When the elementary step SiI* + H* → HI* + Si* on CoSi$_2$(110) with mixed Co/Si termination is calculated with harmonic transition-state theory on optB88-vdW//rev-vdW-DF2 (remark: the same calculation in rev-vdW-DF2 missed its lab check on barriers; only an estimate, as no saddle converged), the log₁₀(k$_1$/s⁻¹), forward step, per site with θ = 1 for each adsorbed reactant, T = 200 °C is -3.1, the log₁₀(k$_1$/s⁻¹), forward step, per site with θ = 1 for each adsorbed reactant, T = 300 °C is -0.2, the log₁₀(k$_1$/s⁻¹), forward step, per site with θ = 1 for each adsorbed reactant, T = 400 °C is 1.8 and the log₁₀(k_−1/s⁻¹), reverse step, per site with θ = 1 for each reacting adsorbate, T = 300 °C is 9.0.
When IrH(PF$_3$)$_4$* → IrH(PF$_3$)$_3$* + PF$_3$* on Ir(111) precovered with 5.0 P atoms/nm² (1.61 nm² cell) is calculated with harmonic transition-state theory on rev-vdW-DF2 (remark: this method missed its lab check on clean surfaces' barriers), the log10 k$_f$(200 °C) in s⁻¹ is 4.0, the log10 k$_f$(300 °C) in s⁻¹ is 5.6, the log10 k$_f$(400 °C) in s⁻¹ is 6.7 and the log10 of the fraction of gas-phase collisions with the surface that lead to reaction at 300 °C is -8.1.
When the reaction Cu(acac)2* → Cu(CH3C(O)CHC(CH2)O)(acac)* + H* on Al-terminated θ-CuAl2(001) (acac: acetylacetonate) is calculated with harmonic transition-state theory on rev-vdW-DF2 (remark: this method missed its lab check on barriers; the surface itself rearranges; it probably has a faster way to split), the log10 k$_f$(200 °C) in s⁻¹ is 3.1, the log10 k$_f$(300 °C) in s⁻¹ is 4.9 and the log10 k$_f$(400 °C) in s⁻¹ is 6.2.
When Al(acac)I2(a) → AlI$_2$(a) + acac(a) on Al-terminated Ni$_2$Al$_3$(10$\bar{1}$1) (acac: acetylacetonate) is calculated with harmonic transition-state theory on r2SCAN+rVV10//rev-vdW-DF2 (remark: the same calculation in rev-vdW-DF2 missed its lab check on barriers; DFT didn't follow the whole path), the log10 k$_f$(200 °C) in s⁻¹ is 4.3, the log10 k$_f$(300 °C) in s⁻¹ is 5.9, the log10 k$_f$(400 °C) in s⁻¹ is 7.0, the log₁₀(k_−1/s⁻¹), reverse step, per site with θ = 1 for each reacting adsorbate, T = 300 °C is 7.6 and the log10 of the fraction of gas-phase collisions with the surface that lead to reaction at 300 °C is 0.0.
When the reaction Pt(CH3)3(Cp)* → Pt(cyclo[CCHCHCHCH])(CH3)3* + H* on Si-terminated PtSi(011) (axes b < a < c) precovered with 3.8 CH3 per nm² (1.58 nm² cell) is calculated with harmonic transition-state theory on optB88-vdW//rev-vdW-DF2 (remark: the same calculation in rev-vdW-DF2 missed its lab check on clean surfaces' barriers; may be too fast, as any rise to the separated fragments isn't counted), the log10 k$_f$(200 °C) in s⁻¹ is 3.7, the log10 k$_f$(300 °C) in s⁻¹ is 5.5, the log10 k$_f$(400 °C) in s⁻¹ is 6.8 and the log10(s$_r$) at 300 °C, with s$_r$ the reactive sticking coefficient without blocking by the layer is -0.1.
When the Mo(CH$_3$)F$_5$* fragmentation step giving MoF$_5$* + CH$_3$* on an Mo(111) slab is calculated with harmonic transition-state theory on RPBE//rev-vdW-DF2 (remark: a lower path, on which other bonds change too, may exist; only an estimate, as no saddle converged), the log10 k$_f$(200 °C) in s⁻¹ is 1.6, the log10 k$_f$(300 °C) in s⁻¹ is 3.6, the log10 k$_f$(400 °C) in s⁻¹ is 4.9 and the log₁₀(k_−1/s⁻¹), reverse step, per site with θ = 1 for each reacting adsorbate, T = 300 °C is -5.7.
We ran harmonic transition-state theory on r2SCAN+rVV10//rev-vdW-DF2 on Cl transfer to the surface (MoCl$_4$* → MoCl$_3$* + Cl*) on the Si-terminated Mo$_3$Si(110) slab with a preadsorbed H layer of 14.8 atoms nm⁻² (1.35 nm² cell) (remark: the same calculation in rev-vdW-DF2 missed its lab check on clean surfaces' barriers; an adsorbed state may be short-lived; the saddle has no imaginary mode on a rigid slab; the layer rearranges into a higher form than its reference, and a lower one may exist; may be too fast, as any rise to the separated fragments isn't counted) and found that its log10 k$_f$(200 °C) in s⁻¹ is 6.5, its log10 k$_f$(300 °C) in s⁻¹ is 7.6 and its log10 k$_f$(400 °C) in s⁻¹ is 8.3.
When the reaction SiH2I* → SiH2* + I* on Si-terminated ZrSi2(021) (axes c < a < b) is calculated with harmonic transition-state theory on optB88-vdW//rev-vdW-DF2 (remark: the same calculation in rev-vdW-DF2 missed its lab check on barriers; a pose with a barely broken bond is lower), the log10 k$_f$(200 °C) in s⁻¹ is 10.9, the log10 k$_f$(300 °C) in s⁻¹ is 11.3 and the log10 k$_f$(400 °C) in s⁻¹ is 11.6.
When the reaction Ti(CH3CH(CH3)O)4* → Ti(CH3CH(CH3)O)3(CH3C(CH3)O)* + H* on Si-terminated C54-TiSi2(111) precovered with 2.8 CH3CH(CH3)O per nm² (1.82 nm² cell) is calculated with harmonic transition-state theory on RPBE//rev-vdW-DF2 (remark: the surface itself rearranges; the search may have missed a lower arrangement of the layer; may be too fast, as any rise to the separated fragments isn't counted; the reactant is unbound in this method, so this means little), the log10 k$_f$(200 °C) in s⁻¹ is -5.5, the log10 k$_f$(300 °C) in s⁻¹ is -2.4 and the log10 k$_f$(400 °C) in s⁻¹ is -0.2.
When the reaction Sc(N(CH3)2)3* → Sc(N(CH3)2)2* + N(CH3)2* on Al/Sc-terminated Al3Sc(111) precovered with 10.3 Sc per nm² (2.03 nm² cell) is calculated with harmonic transition-state theory on RPBE//rev-vdW-DF2 (remark: may be too fast, as any rise to the separated fragments isn't counted), the log10 k$_f$(200 °C) in s⁻¹ is 5.6, the log10 k$_f$(300 °C) in s⁻¹ is 6.8, the log10 k$_f$(400 °C) in s⁻¹ is 7.6 and the log10 of the fraction of gas-phase collisions with the surface that lead to reaction at 300 °C is 0.0.
We ran harmonic transition-state theory on optB88-vdW//rev-vdW-DF2 on the decomposition step of surface-bound cyclic C(CHCH$_3$)CH(O)CHCHCH to cyclic C(CHCH$_2$)CH(O)CHCHCH plus adsorbed H on Rh(100) (remark: the same calculation in rev-vdW-DF2 missed its lab check on barriers) and found that its log10 k$_f$(200 °C) in s⁻¹ is 8.8, its log10 k$_f$(300 °C) in s⁻¹ is 9.4, its log10 k$_f$(400 °C) in s⁻¹ is 9.9 and its log₁₀(k_−1/s⁻¹), reverse step, per site with θ = 1 for each reacting adsorbate, T = 300 °C is 6.1.
We ran harmonic transition-state theory on rev-vdW-DF2 on HCl* → Cl* + H* on Si-terminated NbSi$_2$(10$\bar{1}$2) with 13.7 O/nm² precoverage (1.53 nm² cell) (remark: this method missed its lab check on clean surfaces' barriers; the surface itself rearranges; the layer rearranges into a lower form than its reference; an adsorbed state may be short-lived; only a state on top of the layer, and a chemisorbed one may have been missed; the layer has a lower arrangement that the search missed; counts from the reactant's rearranged layer; the top may be too high, as its layer is in a higher form than the reactant's; may include a further rebuilding of the surface; a lower path, on which other bonds change too, may exist; no saddle, as the path falls straight to the products) and found that its log10 k$_f$(200 °C) in s⁻¹ is 11.0, its log10 k$_f$(300 °C) in s⁻¹ is 11.0 and its log10 k$_f$(400 °C) in s⁻¹ is 11.0.